polar orthorhombic Hf0.5Zr0.5O2 (space group 29) with a cation-site Ti fraction of 6.25%, 0% biaxial strain relative to the polar phase's (001) plane, lowest-energy orientation for this phase, one Hf15Zr15Ti2O64 SQS cell by HSE06 on r²SCAN+rVV10 geometries (remark: not checked against measurements) -> energy relative to the polar Pca21 film 0.0 meV per formula unit